At the PBEsol level, a neutral native copper interstitial in AuCuBa2O4 in P4/mmm, No. 123 (32-atom cell, from the pure elements) (remark: doubtful) shows an energy of formation of 0.1 eV.
At the SG4 level, a neutral phosphorus antisite on the arsenic site in In3P2As in P63mc, No. 186 (36-atom cell, from the pure elements) shows an energy of formation of -0.1 eV.
According to HSE06, a neutral yttrium antisite on the scandium site (site 1 of 2) in Sc7YN8 in Fm-3m, No. 225 (32-atom cell) has a computed largest eigenvalue gap in the neighborhood of the Fermi level of 0.871 eV and a computed ε(lowest unoccupied) − ε(highest occupied) of 0.871 eV.
According to r2SCAN, a neutral missing oxygen atom (next to 2 V) in V2HfSr3O9 in P-3m1, No. 164 (30-atom cell, from the pure elements) has an energy of formation of 4.9 eV.
According to r2SCAN, a (100) slab of AlGaZn2La (about 10 Å thick ({100} on the underlying tetragonal axes), with Pb for the outermost Al) has a computed band gap of 0.0 eV.
At the v2-sregTM level, a (101) slab of SnInCu (about 11 Å thick ({111} on the underlying cubic axes), with Pd for the outermost In) (remark: doubtful) shows a N(E) within ~0.2 eV of E_F of 0.405 states/eV per atom.
According to PBEsol, a manganese-for-vanadium substitution (site 1 of 5) in RuV11 in C2/m, No. 12 (1 in 22) has an a-axis length of 7.210 Å, a b of 12.49 Å, a lattice constant c of 4.170 Å, a ⟨d_NN⟩ (dopant site, 8-fold coordination) of 2.514 Å and a change in cell volume per atom of -1.050 %.
At the DD-RSH-CAM level, a neutral fluorine interstitial defect in NbTa2K3O9 in Cmmm, No. 65 (30-atom cell) shows a computed largest eigenvalue gap in the neighborhood of the Fermi level of 4.330 eV, a computed ε(lowest unoccupied) − ε(highest occupied) of 4.330 eV, a total spin moment m_s of the cell of 1 μB and a maximum local spin moment of 0.798 μB.
At the PET-OMat-S (machine-learned potential) level, Al2CuNi3Hf2 in P3m1, No. 156 shows a Hill-averaged shear modulus G_H of 64.56 GPa, a modulus of elasticity (Hill average) of 168.7 GPa, a stiffness matrix element C11 of 237.4 GPa, a stiffness matrix element C12 of 107.2 GPa, a stiffness matrix element C13 of 94.09 GPa and a stiffness matrix element C33 of 242.1 GPa.
At the PBEsol level, a neutral missing yttrium atom in AlYSi in I41md, No. 109 (30-atom cell) shows a N(E) within ~0.4 eV of E_F of 0.291 states/eV per atom.
At the PBEsol level, a neutral missing osmium atom in Os2USi2 in C2/m, No. 12 (30-atom cell) shows a N(E) within ~0.4 eV of E_F of 1.206 states/eV per atom, a total spin moment m_s of the cell of 0.000 μB and a maximum local spin moment of 1.420 μB.
According to HSE06, the (0001) facet of RhSr3N3 in P63/m, No. 176 (5.3 Å film) (remark: doubtful: it includes the strain energy of another functional's geometry) has a surface formation energy of 0.7 J/m².
At the DD-RSH-CAM level, Ge substituting for Si in Ba3Ga3Si2NbO14 in P321 (1 in 4) shows a computed largest eigenvalue gap in the neighborhood of the Fermi level of 7.130 eV and a computed ε(lowest unoccupied) − ε(highest occupied) of 7.130 eV.
According to LDA+U, MnPt2O6 in P-31m has a maximum local spin moment of 3.220 μB.
At the r2SCAN level, V8SO15 in Imm2, No. 44 (remark: doubtful: it relaxed to a cell whose proportions differ from the given one's by over 8%) shows a N(E) within ~0.4 eV of E_F of 0.227 states/eV per atom, a spin polarization P close to the Fermi level of 98.78 % and a maximum local spin moment of 1.124 μB.
According to MS2, Cu2K2Si3C in I4mm, No. 107 has a hole eff. mass (directional harmonic avg.) of 0.724 mₑ.